Simulation summary

crystal, symmetry, case, method, remark, result
NiAlGe, F4̄3m, +2.4% axial strain along [110] at fixed cross-section, r2SCAN meta-GGA, without LO-TO splitting, top zone-centre optical mode 285 cm^-1
Lu2Si2Se7, C2/m, -, DFT (PBEsol), -, bulk modulus B0 46 GPa
BeCdSn2As4, I-4, -, PET-OMAD-S (machine-learned potential), -, softest optical mode frequency at q = 0 (negative if unstable) 55.82 cm^-1
RuPt₄, I4/m, -, BLYP, -, computed band gap 0.0 eV
SrNiAuZn, R3m, -, SCAN, doubtful: it includes the strain energy of another functional's geometry, heat of formation -0.4 eV per atom
TaMo₅, Cmmm, -, DFT (PBEsol), -, softest optical mode frequency at q = 0 (negative if unstable) 132.2 cm^-1
La₂ZnTiO₆, R3̄, -, DFT-LDA, -, heat of formation -3.4 eV per atom
C49 HfSi₂, -, 16 GPa, DFT (PBEsol), without LO-TO splitting, top zone-centre optical mode 494 cm^-1
LaCuTe, P4/nmm, on the lattice of LaAuTe, r2SCAN+SOC, -, D(E) averaged from about 0.2 eV below to about 0.2 eV above EF 0.136 states/eV per atom
Ga₂PSb, Cm, -, v2-sregTM, -, computed minimum direct band gap 0.628 eV
BAl₂P₂Sb, P3m1, -, DFT (PBEsol), -, polycrystalline shear wave velocity 3.907 km/s; θD^el 477.8 K
Mg₈Cu₂AlZn, P422, +0.5% [001] uniaxial strain, r2SCAN meta-GGA, -, softest optical mode frequency at q = 0 (negative if unstable) 103.0 cm^-1